MPB, on r²SCAN with the gap of HSE06 run on orthorhombic Ba2Ta2O7 [Cmcm, No. 63] finished: shortest wavelength with anomalous dispersion in a waveguide = 609 nm
MPB, on r²SCAN with the gap of G0W0 from r²SCAN run on AlAs, gap: G0W0 finished: shortest wavelength with anomalous dispersion in a waveguide = 636 nm
MPB, on r²SCAN with the gap of G0W0 from r²SCAN run on Ba3Y4O9 [R32], gap: G0W0 finished: shortest wavelength with anomalous dispersion in a waveguide = 618 nm
MPB, on r²SCAN with the gap of HSE06 run on monoclinic Ca2LaTaO6 [Pc, No. 7] finished: shortest wavelength with anomalous dispersion in a waveguide = 583 nm
MPB, on r²SCAN with the gap of HSE06 run on monoclinic SrBiO3 [P21/c, No. 14] finished: shortest wavelength with anomalous dispersion in a waveguide = 1151 nm
MPB, on r²SCAN with the gap of HSE06 run on tetragonal Sr4HfTi3O12 [I4mm, No. 107] finished: shortest wavelength with anomalous dispersion in a waveguide = 667 nm
MPB, on r²SCAN with the gap of HSE06 run on monoclinic LaTaO4 [P21/c, No. 14] finished: shortest wavelength with anomalous dispersion in a waveguide = 575 nm
MPB, on r²SCAN with the gap of HSE06 run on keatite SiO2 finished: shortest wavelength with anomalous dispersion in a waveguide = 864 nm
MPB, on r²SCAN with the gap of HSE06 run on cubic La3Ga5O12 [Ia-3d, No. 230] finished: shortest wavelength with anomalous dispersion in a waveguide = 576 nm
MPB, on r²SCAN with the gap of HSE06 run on LaTiSbO6 [P312] finished: shortest wavelength with anomalous dispersion in a waveguide = 634 nm
MPB, on r²SCAN with the gap of HSE06 run on alpha-quartz GeO2 [P3121, No. 152] finished: shortest wavelength with anomalous dispersion in a waveguide = 664 nm
MPB, on r²SCAN with the gap of HSE06 run on rutile SnO2 finished: shortest wavelength with anomalous dispersion in a waveguide = 601 nm
MPB, on r²SCAN with the gap of G0W0 from r²SCAN run on trigonal K2Mg2Si2O7 [P-31m, No. 162], gap: G0W0 finished: shortest wavelength with anomalous dispersion in a waveguide = 553 nm
MPB, on r²SCAN with the gap of HSE06 run on cubic Ba2TiSnO6 [Fm-3m, No. 225] finished: shortest wavelength with anomalous dispersion in a waveguide = 638 nm
MPB, on r²SCAN with the gap of HSE06 run on R-Nb2O5 [C2/m] finished: shortest wavelength with anomalous dispersion in a waveguide = 646 nm
MPB, on r²SCAN with the gap of HSE06 run on Rb2CdSnTe4 [I-42m] finished: shortest wavelength with anomalous dispersion in a waveguide = 942 nm
MPB, on r²SCAN with the gap of HSE06 run on half-Heusler TaRuSb (remark: the shortest wavelength that was tried) finished: shortest wavelength with anomalous dispersion in a waveguide = 1064 nm
MPB, on r²SCAN with the gap of HSE06 run on Ba3Nb2O8 [R-3] finished: shortest wavelength with anomalous dispersion in a waveguide = 604 nm
MPB, on r²SCAN with the gap of HSE06 run on tetragonal Al2GeTe [I-42d, No. 122] (remark: the shortest wavelength that was tried) finished: shortest wavelength with anomalous dispersion in a waveguide = 842 nm
MPB, on r²SCAN with the gap of HSE06 run on tetragonal K2BaSnTe4 [I-42m, No. 121] finished: shortest wavelength with anomalous dispersion in a waveguide = 976 nm
MPB, on r²SCAN with the gap of HSE06 run on tetragonal Pb3Ti2O7 [I4/mmm, No. 139] finished: shortest wavelength with anomalous dispersion in a waveguide = 644 nm
MPB, on r²SCAN with the gap of G0W0 from r²SCAN run on K2Ti(AsO4)2 [P-3], gap: G0W0 finished: shortest wavelength with anomalous dispersion in a waveguide = 750 nm
MPB, on r²SCAN with the gap of HSE06 run on cubic ordered Ge0.125Si0.875 [I-43m, No. 217] (remark: the shortest wavelength that was tried) finished: shortest wavelength with anomalous dispersion in a waveguide = 1234 nm
MPB, on r²SCAN+rVV10 with the gap of HSE06 run on tetragonal CaPbTe2 [I41/amd, No. 141] finished: shortest wavelength with anomalous dispersion in a waveguide = 862 nm
MPB, on r²SCAN with the gap of HSE06 run on tetragonal Sr2InTaO6 [I4/m, No. 87] finished: shortest wavelength with anomalous dispersion in a waveguide = 586 nm
MPB, on r²SCAN with the gap of HSE06 run on tetragonal NaTaN2 [I-42d, No. 122] finished: shortest wavelength with anomalous dispersion in a waveguide = 733 nm
MPB, on r²SCAN with the gap of HSE06 run on Ca3Ti2O7 [Cmc21] finished: shortest wavelength with anomalous dispersion in a waveguide = 672 nm
MPB, on r²SCAN with the gap of HSE06 run on rhombohedral Ba3Sc4O9 [R-3m, No. 166] finished: shortest wavelength with anomalous dispersion in a waveguide = 608 nm
MPB, on r²SCAN with the gap of HSE06 run on Mg3ZnTe4 [P-43m] finished: shortest wavelength with anomalous dispersion in a waveguide = 804 nm
MPB, on r²SCAN+rVV10 with the gap of HSE06 run on orthorhombic In4SnTe7 [Pmn21, No. 31] finished: shortest wavelength with anomalous dispersion in a waveguide = 969 nm
MPB, on r²SCAN with the gap of HSE06 run on corundum (Al2O3) finished: shortest wavelength with anomalous dispersion in a waveguide = 486 nm
MPB, on r²SCAN with the gap of HSE06 run on monoclinic Sr2YTaO6 [P21/c, No. 14] finished: shortest wavelength with anomalous dispersion in a waveguide = 599 nm